slab model of the orthorhombic Pca21 HfO2 (101) surface (free-standing, 6 cation layers), polar axis c, with 1 × (OH⁻ added on the positive face and H⁺ added on the negative face) per 36 Å² cell by r2SCAN+rVV10 (remark: not checked against measurements; the bare film is only metastable; sensitive to the arrangement of H) → change in ionization potential relative to the bare film (from the bulk VBM, averaged over both surfaces) -0.41 eV
a free-standing (011) film of 8 cation layers cut from polar orthorhombic (Pca21) Hf0.5Zr0.5O2, polar axis c, Hf and Zr in alternate planes, with 3 HCl taken up on each face per 37 Å² cell by r2SCAN+rVV10 (remark: not checked against measurements; the bare film is only metastable; it may have no barrier to the lower form; some molecules are loosely bound and turn easily; sensitive to the arrangement of H; only metastable) → change in ionization potential relative to the bare film (from the bulk VBM, averaged over both surfaces) 1.89 eV